{"formula": "(100) Cs2Se3 surface", "sg": "Cmc21, #36", "case": "4.1 Å slab", "xc": "PBEsol", "E_vac − E_CBM [eV]": 3.02}